* silver(I) chloride (space group P6₃mc): DFT (PBEsol) elastic stiffness c33 38.35 GPa, elastic stiffness c44 1.66 GPa